compound; method; remark; result; experiment
Nb2CS2/1L-WS2; r2SCAN+rVV10 with HSE06 band edges; this method failed a lab check: a barrier's change between two contacts, against spectra; "electron barrier 1.74 eV; hole barrier 0.327 eV"; -
Pb on Ge(110); r2SCAN with HSE06 band edges; -; "electron barrier 0.692 eV; hole barrier -0.0392 eV"; "Pb on Ge: Schottky barrier for electrons = 0.38 eV (300 K, n-type; average where reported values spread)"
P63/mmc Ti(0001) on Pna21 MgGeN2(100); r2SCAN+rVV10 with HSE06 band edges; this method failed a lab check: a barrier's change between two metals on one substrate; "electron barrier 1.24 eV; hole barrier 2.93 eV"; -
P4/mmm CoPt(001) on Pmc21 AlGaN2(100) [wurtzite (11-20)]; r2SCAN+rVV10 with HSE06 band edges; this method failed a lab check: a barrier's change between two metals on one substrate; "electron barrier 1.88 eV; hole barrier 2.51 eV"; -
L12 CuAu3(100)/cubic SrO(100) contact; r2SCAN+rVV10 with HSE06 band edges; this method failed a lab check: a barrier's change between two metals on one substrate; "electron barrier 2.49 eV; hole barrier 2.29 eV"; -
Pt/CdSe(000-1) metal-semiconductor junction; r2SCAN with HSE06 band edges; "this method failed a lab check: a barrier's change between two contacts on one III–V crystal; this method failed a lab check: a barrier's change between two nitrides or other such compounds on Si or Ge"; "electron barrier 0.0536 eV; hole barrier 1.36 eV"; Pt on CdSe: Schottky barrier for electrons = 0.37 eV (300 K, n-type)
trigonal Ti2O(01-11)/cubic BAs(110) contact; r2SCAN+rVV10 with HSE06 band edges; this method failed a lab check: a barrier's change between two metals on one substrate; "electron barrier 1.21 eV; hole barrier 0.543 eV"; -
monoclinic Nb6C5(021)/tetragonal MgF2(101) contact; r2SCAN+rVV10 with HSE06 band edges; this method failed a lab check: a barrier's change between two metals on one substrate; "electron barrier 2.26 eV; hole barrier 7.38 eV"; -
cubic V3Sn(110)/monoclinic HfO2(10-1) contact; r2SCAN+rVV10 with HSE06 band edges; this method failed a lab check: a barrier's change between two metals on one substrate; "electron barrier 1.43 eV; hole barrier 4.24 eV"; -
trigonal Sb2Te(0001)/rhombohedral NaBiO3(0001) contact; r2SCAN+rVV10 with HSE06 band edges; this method failed a lab check: a barrier's change between two metals on one substrate; "electron barrier -0.199 eV; hole barrier 2.83 eV"; -
cubic FeCo(110)/tetragonal SnF4(001) contact; r2SCAN+rVV10 with HSE06 band edges; this method failed a lab check: a barrier's change between two metals on one substrate; "electron barrier 0.475 eV; hole barrier 5.07 eV"; -
cubic TiN(100)/orthorhombic YBO3(100) contact; r2SCAN+rVV10 with HSE06 band edges; this method failed a lab check: a barrier's change between two metals on one substrate; "electron barrier 2.86 eV; hole barrier 4.26 eV"; -
Zr on InP(001); r2SCAN with HSE06 band edges; "this method failed a lab check: a barrier's change between two contacts on one III–V crystal; this method failed a lab check: a barrier's change between two nitrides or other such compounds on Si or Ge"; "electron barrier 0.317 eV; hole barrier 1.02 eV"; -
TaN/ZnS(001) metal-semiconductor junction; r2SCAN with HSE06 band edges; "this method failed a lab check: a barrier's change between two contacts on one III–V crystal; this method failed a lab check: a barrier's change between two nitrides or other such compounds on Si or Ge"; "electron barrier 1.46 eV; hole barrier 1.90 eV"; -
monoclinic MoO2(010)/monoclinic Ga2O3(100) contact; r2SCAN+rVV10 with HSE06 band edges; this method failed a lab check: a barrier's change between two metals on one substrate; "electron barrier 2.48 eV; hole barrier 1.69 eV"; -
hexagonal Nb2AlC(0001)/rhombohedral AlF3(0001) contact; r2SCAN+rVV10 with HSE06 band edges; this method failed a lab check: a barrier's change between two metals on one substrate; "electron barrier 2.43 eV; hole barrier 8.31 eV"; -
NbSe2/1L-MoTe2; r2SCAN+rVV10 with HSE06 band edges; this method failed a lab check: a barrier's change between two contacts, against spectra; "electron barrier 1.36 eV; hole barrier 0.0163 eV"; -
Sr on AlSb(110); r2SCAN with HSE06 band edges; "this method failed a lab check: a barrier's change between two contacts on one III–V crystal; this method failed a lab check: a barrier's change between two nitrides or other such compounds on Si or Ge"; "electron barrier 0.415 eV; hole barrier 1.16 eV"; -
TiN(001) bonded to Mg2SiO4(100) (olivine type); r2SCAN+rVV10 with HSE06 band edges; -; electron barrier 2.08 eV; -
tetragonal FePt(001)/tetragonal MgH2(110) contact, lattice match 3; r2SCAN+rVV10 with HSE06 band edges; this method failed a lab check: a barrier's change between two metals on one substrate; "electron barrier 2.27 eV; hole barrier 2.61 eV"; -
C15 YNi2(111)/cubic SrCl2(111) contact; r2SCAN+rVV10 with HSE06 band edges; this method failed a lab check: a barrier's change between two metals on one substrate; "electron barrier 1.51 eV; hole barrier 5.14 eV"; -
hexagonal AuSn(10-10)/cubic NaCl(100) contact; r2SCAN+rVV10 with HSE06 band edges; this method failed a lab check: a barrier's change between two metals on one substrate; "electron barrier 2.96 eV; hole barrier 3.73 eV"; -
orthorhombic Ru5Si3(100)/trigonal MgBr2(0001) contact; r2SCAN+rVV10 with HSE06 band edges; this method failed a lab check: a barrier's change between two metals on one substrate; "electron barrier 1.01 eV; hole barrier 4.45 eV"; -
cubic TbHg(110)/orthorhombic Ba3P4(100) contact; r2SCAN+rVV10 with HSE06 band edges; "this method failed a lab check: a barrier's change between two metals on one substrate; 4f levels left out"; "electron barrier 0.157 eV; hole barrier 0.913 eV"; -